Computed values

A 2D sheet of WTe$_2$ was studied in PBEsol, where its vacuum work function equals 4.41 eV. A 2D sheet of CoPS$_3$ was studied in WC, where its vacuum work function equals 4.78 eV. A 2D sheet of WNbS$_2$Se$_2$ was studied in PBE, where its vacuum work function equals 5.63 eV. A 2D sheet of C (uniaxial strain of +1% in the sheet plane, transverse to the shortest primitive vector) was studied in PW91, where its vacuum work function equals 4.51 eV. A 2D sheet of TiWS$_2$Se$_2$ was studied in PBEsol (remark: doubtful), where its vacuum work function equals 5.87 eV. A sheet of NbWTe4 (+3% uniaxial strain along a shortest lattice vector) was studied in PBEsol, where its vacuum work function equals 5.06 eV. A sheet of TaTeSe was studied in PBEsol, where its vacuum work function equals 5.01 eV. Within r²SCAN+D3(BJ), a sheet of La2CNIBr (remark: doubtful) is found to have a vacuum work function of 4.75 eV. A 2D sheet of NbWS$_4$ (+3.6% in-plane biaxial strain) was studied in AM05, where its vacuum work function equals 6.04 eV. A sheet of TaMoS4 (-0.5% uniaxial strain in its plane, at right angles to a shortest lattice vector) was studied in PBEsol, where its vacuum work function equals 5.97 eV. A 2D sheet of MoReS$_2$Se$_2$ was studied in LDA (remark: doubtful), where its vacuum work function equals 4.66 eV. A 2D sheet of MoReTe$_4$ was studied in r2SCAN, where its vacuum work function equals 4.49 eV. A 2D sheet of ReWS$_3$Se was studied in r2SCAN (remark: doubtful), where its vacuum work function equals 4.55 eV. A 2D sheet of TaWS$_2$Te$_2$ was studied in r2SCAN (remark: doubtful), where its vacuum work function equals 5.65 eV. A 2D sheet of HfNbS$_4$ (+2.4% uniaxial strain along the shortest lattice vector, other dimensions fixed) was studied in PBE, where its vacuum work function equals 5.40 eV. Within LDA, a 2D sheet of NiSBr (uniaxial strain ε$_{xx}$ = +6%, x ∥ shortest lattice vector) is found to have a vacuum work function of 5.62 eV. Within PBEsol, a sheet of NbSe2 (-2.4% uniaxial strain in its plane, at right angles to a shortest lattice vector) is found to have a vacuum work function of 5.54 eV. A 2D sheet of HfMoTe$_4$ (with the lattice vectors of TiMoTe$_4$) was studied in PBE (remark: doubtful), where its vacuum work function equals 5.05 eV. A 2D sheet of ZrSnTe$_4$ (-0.8% in-plane biaxial strain) was studied in PBE, where its vacuum work function equals 5.18 eV. Within PBEsol+D3(BJ), a sheet of SnGeBi4Se8 (remark: doubtful) is found to have a vacuum work function of 5.49 eV. Within PBEsol, a 2D sheet of VS$_2$ (with the lattice vectors of SnS$_2$) is found to have a vacuum work function of 6.10 eV. Within PBE, a 2D sheet of TaMoSe$_3$S (remark: doubtful) is found to have a vacuum work function of 5.55 eV. Within AM05, a 2D sheet of SrZrTe$_6$ (remark: doubtful) is found to have a vacuum work function of 4.42 eV. A 2D sheet of HgGaSSe (+1% in-plane biaxial strain) was studied in LDA (remark: doubtful), where its vacuum work function equals 6.11 eV. Within optB88-vdW, a sheet of TaSSe (on the lattice of MoSSe) (remark: doubtful) is found to have a vacuum work function of 5.54 eV. A 2D sheet of VSSe was studied in WC, where its vacuum work function equals 5.32 eV. A 2D sheet of PbGeS$_2$Se$_2$ (+1.6% in-plane biaxial strain) was studied in PBE, where its vacuum work function equals 6.00 eV. A sheet of TiSSe was studied in PBE, where its vacuum work function equals 5.51 eV. A 2D sheet of Hf$_2$TaSe$_6$ was studied in r²SCAN+rVV10, where its vacuum work function equals 5.00 eV. A 2D sheet of MoZrTaS$_6$ was studied in WC (remark: doubtful), where its vacuum work function equals 5.53 eV. Within PBE+D3, a 2D sheet of ZnIn$_2$O$_4$ (remark: doubtful) is found to have a vacuum work function of 6.34 eV. A 2D sheet of MoReSe$_4$ was studied in PBEsol+SOC, where its vacuum work function equals 4.37 eV.